First-principles data

When NbMoS4 [P-6m2] is calculated with DFT (PBE), the density of states within about 0.4 eV of the Fermi level is 0.364 states/eV per atom.

We ran DFT (PBE) on HfZr [P-6m2] and found that its density of states within about 0.4 eV of the Fermi level is 1.010 states/eV per atom.

When a neutral interstitial H atom in Ir<sub>6</sub>MoTi<sub>5</sub> [#6] (24 atoms per supercell) is calculated with DFT (PBE), the density of states within about 0.4 eV of the Fermi level is 0.701 states/eV per atom.

When Ta substituting for W in WNbSe<sub>2</sub>Te<sub>2</sub> [#187] (substitution level 1/4) is calculated with rev-vdW-DF2 (remark: doubtful), the density of states within about 0.4 eV of the Fermi level is 0.541 states/eV per atom.